{"compound": "tetragonal YRh2Si2", "space_group": "I4/mmm", "method": "r2SCAN", "volume [Å³ per atom]": 16.2}
{"compound": "monoclinic Cu2SnBr6", "space_group": "P2_1/c", "method": "r2SCAN+rVV10", "bulk modulus [GPa]": 16}
{"compound": "orthorhombic Pd4Te", "space_group": "Fdd2", "method": "r2SCAN", "density [g/cm³]": 11.09, "energy above competing phases [meV/atom]": 49, "cohesive energy [eV/atom]": 3.92, "states at Fermi level [per eV per atom]": 0.65, "observed": "Pd4Te (primitive cubic): density = 11.4 g/cm³ (pycnometry)"}
{"compound": "rhombohedral CdGaAsS", "space_group": "R3m", "method": "DD-r2SCANH with spin-orbit coupling", "excess of the least direct gap over the band gap by DD-r2SCANH [eV]": 0.00}
{"compound": "tetragonal K2HgSnTe4(301) surface", "space_group": "I-42m", "method": "r2SCAN", "surface energy [J/m²]": 0.27}
{"compound": "tetragonal Sr3Ga2O6", "space_group": "I4/mmm", "method": "QSGW", "least direct gap by QSGW [eV]": 5.65}
{"compound": "tetragonal Cu4FeS4", "space_group": "I-42m", "method": "r2SCAN", "net moment [μB per atom]": 0.44}
{"compound": "Ac2Ga2Te", "space_group": "R-3m", "system": "neutral Te vacancy, Te-rich", "method": "r2SCAN+rVV10", "defect formation energy [eV]": 4.49}
{"compound": "trigonal BiGeTe3", "space_group": "P-31m", "method": "HSE06", "theoretical band gap [eV]": 0.75}
{"compound": "trigonal Hf2NbC3", "space_group": "P-3m1", "method": "r2SCAN", "volume [Å³ per atom]": 12.0}
{"compound": "TiTaN", "space_group": "P4/nmm", "method": "r2SCAN+rVV10", "net moment [μB per atom]": 0.00}
{"compound": "tetragonal Pd7Au5", "space_group": "P-4m2", "method": "r2SCAN", "remark": "the magnetic order is undecided", "largest atomic moment [μB]": 0.19, "magnetisation [T]": 0.05, "size of the spin polarisation at Fermi level [%]": 34, "lead of parallel spins over the best other order [meV per magnetic atom]": 0.0}
{"compound": "Mg3Hg12RuS16", "space_group": "I-43m", "system": "(101) surface", "method": "r2SCAN", "surface energy [J/m²]": 0.34}
{"compound": "tetragonal ordered Hf0.5Zr0.5O2", "space_group": "P-4m2", "system": "carriers: electrons", "method": "HSE06 with spin-orbit coupling where it matters, at 300 K", "density-of-states mass of the electrons in HSE06 [mₑ]": 1.03}
{"compound": "monoclinic LaY3Sc4O12", "space_group": "Pm", "method": "a search for surface states (r2SCAN)", "theoretical reach of empty surface states into the gap [eV]": 0.14, "theoretical reach of filled surface states into the gap [eV]": 0.48, "theoretical part of the gap that surface states fill [eV]": 0.61}
{"compound": "tetragonal InSbS4", "space_group": "I-4", "method": "DD-RSH-CAM with spin-orbit coupling", "theoretical excess of the least direct gap over the band gap by DD-RSH-CAM [eV]": 0.00}
{"compound": "hexagonal KCuTe", "space_group": "P6_3/mmc", "method": "r2SCAN+rVV10", "net moment [μB per atom]": 0.00}
{"compound": "rhombohedral ordered Cd0.8Zn0.2S", "space_group": "R3m", "method": "r2SCAN", "density [g/cm³]": 4.64, "energy above competing phases [meV/atom]": 24, "cohesive energy [eV/atom]": 2.86}
{"compound": "orthorhombic Ba2ZnSb2", "space_group": "Ibam", "system": "start: r²SCAN", "method": "G0W0@r2SCAN", "least direct gap by G0W0 from r2SCAN [eV]": 1.18, "excess of the least direct gap over the band gap by G0W0 from r2SCAN [eV]": 0.20}
{"compound": "CdSb4Se7", "space_group": "P-3m1", "method": "HSE06", "theoretical band gap [eV]": 0.48}
{"compound": "Cr3CN", "space_group": "Cmcm", "method": "r2SCAN", "largest atomic moment [μB]": 2.05, "magnetisation [T]": 0.00, "size of the spin polarisation at Fermi level [%]": 0.00}
{"compound": "tetragonal Cu2CrSe4", "space_group": "P-42m", "system": "orbitals: Cr Cu Se", "method": "r2SCAN+rVV10", "theoretical excess of a free layer's least direct gap over its band gap [eV]": 0.38, "depth of a free layer's highest filled level below the vacuum's [eV]": 5.10, "step in the vacuum level across a free layer [eV]": 0.00, "theoretical excess of a free layer's band gap over the crystal's [eV]": 0.09, "net moment of a free layer [μB per nm²]": 0}
{"compound": "monoclinic Zn3(AsO4)2", "space_group": "P2_1/c", "method": "HSE06", "theoretical band gap [eV]": 4.38}
{"compound": "Heusler TmPd2In", "method": "r2SCAN", "density [g/cm³]": 11.08, "energy above competing phases [meV/atom]": -36, "states at Fermi level [per eV per atom]": 0.45}
{"compound": "orthorhombic LiTbO2", "space_group": "Pnma", "method": "HSE06", "energy of formation [eV per atom]": -3.01}
{"compound": "Pd4Zn", "space_group": "R-3m", "method": "r2SCAN+rVV10", "bulk modulus [GPa]": 182}
{"compound": "orthorhombic GeTe", "space_group": "Pnma", "method": "r2SCAN+D4", "exfoliation energy [meV/Å²]": 21.5, "exfoliation energy without the dispersion term [meV/Å²]": 9.72}
{"compound": "trigonal Mg3Nb6O11", "space_group": "P-3m1", "method": "PBEsol", "energy of formation [eV per atom]": -2.51}
{"compound": "tetragonal NpRhGa5", "space_group": "P4/mmm", "method": "r2SCAN", "volume [Å³ per atom]": 18.1}
{"compound": "hexagonal SrCu2Zn3", "space_group": "P6/mmm", "method": "r2SCAN", "net moment [μB per atom]": 0.00}
{"compound": "rhombohedral LaIr3", "space_group": "R-3m", "method": "r2SCAN", "energy of formation [eV per atom]": -0.58}
{"compound": "rhombohedral NaTaN2", "space_group": "R-3m", "method": "r2SCAN", "energy of the cheapest swap of two unlike atoms [eV]": 2.34}